stannite-type Cu2CdSnTe4; r2SCAN+rVV10; magnetic moment per atom: 0.0 Bohr magnetons per atom
Cs2MnFeCl6 (P-3m1, no. 164); r2SCAN+U+rVV10; magnetic moment per atom: 0.0 Bohr magnetons per atom
MnPdBi (F-43m, no. 216); r2SCAN+rVV10; magnetic moment per atom: 1.4 Bohr magnetons per atom
Hf6Ta7B16 (Imm2); r2SCAN; magnetic moment per atom: 0.0 Bohr magnetons per atom
Ba2PbHfO6 (R-3); HSE06; magnetic moment per atom: 0.0 Bohr magnetons per atom
NiWF6 (R-3, no. 148); r2SCAN+U; magnetic moment per atom: 0.0 Bohr magnetons per atom
C14 TiCr2 (P63/mmc); r2SCAN; magnetic moment per atom: 0.0 Bohr magnetons per atom
Li3In (C2/m); PBE; magnetic moment per atom: 0.0 Bohr magnetons per atom
GaAlTe3 (Cc, no. 9); r2SCAN+rVV10; magnetic moment per atom: 0.0 Bohr magnetons per atom
PrPd7B (P4/nmm, no. 129); r2SCAN+rVV10 (remark: 4f moments left out); magnetic moment per atom: 0.0 Bohr magnetons per atom
Sm3InN (Pm-3m, no. 221); PBE (remark: 4f moments left out); magnetic moment per atom: 0.0 Bohr magnetons per atom
BaNi2P4 (Immm); r2SCAN; magnetic moment per atom: 0.0 Bohr magnetons per atom